LaSe₆Y₃ (P2₁/m) was studied in HSE, where its calculated least direct gap equals 1.42 eV and its calculated band gap with spin-orbit coupling equals 1.36 eV.
Ag₂AlSc₄Zn (R3̄m) was studied in r²SCAN, where its nearest neighbours (Sc–Zn) equals 2.88 Å, its nearest neighbours (Sc–Ag) equals 2.90 Å and its nearest neighbours (Sc–Al) equals 2.96 Å.
BaO₂Rh (Cmcm) was studied in r²SCAN, where its formation energy equals -1.89 eV/atom.
Cu(BF4)2 (C2/m) was studied in r2SCAN+rVV10, where its formation energy equals -2.68 eV/atom.
Within r2SCAN+rVV10, CaB5O8(OH)·H2O (P21/c) is found to have an elastic constant (C46) of 9.8 GPa.
Within r²SCAN, F₆GeLiNa (P312) is found to have a formation energy of -2.95 eV/atom.
Fe₄RuV₅ (P4/mmm) was studied in r²SCAN, where its interband ε2 (3 eV) equals 26 and its interband ε2 (5 eV) equals 9.7.
Within r2SCAN+U+rVV10, Cl₆FePd (C2/c) is found to have a mean electron effective mass of 15.00 m_e.